First-principles data

HSE06 predicts that Tl3NpF8 [Pm-3m] has a calculated least direct gap of 2.20 eV.